DFT results

## Sc5Ge4 (scandium germanide) (Pnma, orthorhombic), (001) surface, outermost layer a half-occupied layer of Sc, subsurface 2 Ge
DFT-r2SCAN results
mean tensile surface stress (τ_11 + τ_22)/2: 0.7 N/m

## Ba6Ni5O15 (R32), (10-11) surface, ending in BaO over Ni and, on the other side, ending in O over O and BaNi
r2SCAN+U results
avg. surface energy γ_s: 1.01 J/m²
mean direction-averaged surface stress (tensile positive): 0.6 N/m

## wurtzite aluminum nitride (P63mc, hexagonal), Ca_Al–Ge_Al pair
DFT-r2SCAN results
metastable (0/-) defect level above the top of the valence band: 4.85 eV
metastable (-/2-) defect level above the top of the valence band: 4.19 eV

## SrAg2Ge2 (strontium silver germanide) (I4/mmm, tetragonal), (101) surface, outermost layer a half-occupied layer of Sr, subsurface Ag
DFT-r2SCAN results
work function: 2.61 eV

## potassium metatitanate (K2TiO3) (Cmcm, orthorhombic), Ga_Ti defect
r2SCAN with HSE06 band edges results
zero-phonon transition energy for electron capture by the q = 0 defect: 3.21 eV
relaxation energy for electron capture in charge state 0: 1.03 eV
⟨ħω⟩ (e⁻ capture, initial q = 0): 49 meV
lower-bound estimate of the Huang–Rhys parameter S for electron trapping in charge state 0: 21.0
classical electron capture barrier for charge state 0: 1.15 eV
E_em (radiative e⁻ capture, initial charge 0): 2.18 eV

## MgCd3Te4 (I-42m), In on Cd's site, site 2b at 0 0 0.5, in the growth that favours it most
r2SCAN+rVV10 with HSE06 band edges results
remark: further charges may be stable
E_form (E_F at midgap): 0.09 eV

## ScTeSe4 (C2/m), (100) surface, ending in Se over Se and ScTe
r2SCAN+rVV10 results
E_cleav: 21.5 meV/Å²
mean tensile surface stress (τ_11 + τ_22)/2: 0.4 N/m

## Mg3MnNi2 (Fd-3m), (111) surface, ending in half a plane of Mn over 3 Mg
DFT-r2SCAN results
local magnetic moment of the topmost Mn atoms: 4.01 Bohr magnetons
local magnetic moment of the topmost Ni atoms: 0.43 Bohr magnetons

## ZrSiO4 (I41/amd), vacancy of O next to interstitial H
DFT-HSE06 results
complex binding energy for V_O^{2+} + H_i^{+} → (V_O–H_i)^{3+} (isolated defects minus complex): -0.13 eV
complex binding energy for V_O^{0} + H_i^{-} → (V_O–H_i)^{-} (isolated defects minus complex): 0.64 eV
complex binding energy for V_O^{-} + H_i^{-} → (V_O–H_i)^{2-} (isolated defects minus complex): 0.96 eV
complex binding energy for V_O^{2-} + H_i^{-} → (V_O–H_i)^{3-} (isolated defects minus complex): 0.76 eV

## Dy5Tl3 intermetallic (P63/mcm, hexagonal), (10-11) surface, outermost layer Dy, subsurface DyTl
DFT-r2SCAN results
work function: 3.29 eV

## bixbyite indium sesquioxide (Ia-3, cubic), C_O–Ge_In pair
DFT-HSE06 results
remark: the host may rearrange around C_O–Ge_In(+7); C_O–Ge_In(+7) may not be converged; shallow levels aren't counted
most positive stable charge state: 7 e

## Sr2ScGaS5 (strontium scandium gallium sulfide) (Cmc21, orthorhombic), Si_Ga defect, at the allowed chemical potentials that minimize its formation energy
r2SCAN with HSE06 band edges results
E_f(q = +1, E_F = E_VBM): -1.38 eV
E_f(q = 0, E_F = E_VBM): 1.02 eV

## PbZrO3 (Amm2), (100) surface, ending in PbO over ZrO2, from the bulk band edges
DFT-r2SCAN results
E_vac − E_CBM: 2.47 eV

## alpha-beryllium chloride, Al_Be defect
DFT-HSE06 results
(+/0) defect level above the top of the valence band: 4.83 eV
(+/0) defect level below the bottom of the conduction band: 3.02 eV
(0/-) defect level above the top of the valence band: 5.46 eV
(0/-) defect level below the bottom of the conduction band: 2.39 eV
(-/2-) defect level above the top of the valence band: 7.04 eV
(-/2-) defect level below the bottom of the conduction band: 0.81 eV

## Lu3B5O12 (Pmna), interstitial O
DD-RSH-CAM results
(-/2-) defect level above the top of the valence band: 5.61 eV
(-/2-) defect level below the bottom of the conduction band: 3.38 eV

## ErHg3 intermetallic (P63/mmc, hexagonal), (10-11) surface, outermost layer 2 Hg, subsurface ErHg
DFT-r2SCAN results
outward displacement of the outermost Hg atoms relative to the slab centre: -0.04 Å